freestanding ZnO thin film with (0001) orientation and 7 cation layers derived from the wurtzite structure (P63mc), 2×2 cell, with 2 × (OH⁻ added on the positive face and H⁺ added on the negative face), doped with 1 In for Zn and 1 N for O per 36 Å² cell, dopants in the outermost cation layer at the polarization's positive face | one-shot HSE06 on r2SCAN+rVV10 orbitals and geometries (remark: the same calculation in r2SCAN+rVV10 missed its lab check) | segregation energy from the film's middle (negative if favorable) -0.994 eV per In
β-Si3N4(0001) surface terminated with 6.0 NH2 and 6.0 NH per nm², band of the rock of NH2 bonded to Si (mixed with the bend of CH bonded to two C and Ru; 2 modes per cell) at the reacting site after the step N-H* + Ru(EtCp)(dmpd) → N-Ru(EtCp)* + Hdmpd (dmpd = 2,4-dimethylpentadienyl), simulation cell of 1.5 nm² | r2SCAN+rVV10 (remark: such values missed their lab check in r2SCAN+rVV10; the product may have lower forms) | harmonic wavenumber of the band's lowest mode 892 cm-1 | harmonic wavenumber of the band's highest mode 921 cm-1 | harmonic wavenumber (as seen by a field normal to the surface) 919 cm-1 | harmonic wavenumber (as seen by a field parallel to the surface) 906 cm-1
amorphous gallium-zinc oxide (5:1 Ga:Zn), O atom (bonded to 2 Ga and 1 Zn at 1.83 to 2.11 Å), quenched sample no. 3, free of defects | LAK on r2SCAN geometries (remark: such values missed their lab check; a learned potential made the glass) | quadrupole coupling C_Q of ¹⁷O 4.39 MHz
reaction Rh(MeCp)(chd)(g) + 11/2 O3(g) → Rh(s) + C6H6(g) + 6 CO2(g) + 9/2 H2O(g), chd: 1,3-cyclohexadiene | CCSD(T) with measured sublimation enthalpies | reaction enthalpy at 298 K -45.37 eV